Calculated properties

We ran hybrid DFT (HSE06) on a Cu substitutional on Mg in orthorhombic barium magnesium tetrafluoride (BaMgF4) (space group Cmc21, #36) (sublattice concentration 1/4) and found that its length of lattice vector a is 4.223 Å, its unit-cell edge length b is 14.56 Å, its lattice constant c is 5.775 Å, its doped-site bond distance d_avg, averaged over the 6 nearest neighbours is 2.043 Å and its change in average atomic volume is 0.125 %.

When the (010) surface of Zr6C5O (space group C2/m) (4.9 Å film) is calculated with MACE-MPA-0 (machine-learned potential), the surface formation energy is 3.55 J m⁻².

When a 2D form of monoclinic Hf2ZrSnS8 (space group C2/m, #12) (1-layer) is calculated with BEEF-vdW, the IP is 6.89 eV.

We ran DD-PBE0 on ordered inverse spinel dimagnesium titanate and found that its theoretical widest DOS gap near the Fermi level EF is 5.982 eV and its theoretical HOMO-LUMO energy gap ΔEHL is 5.982 eV.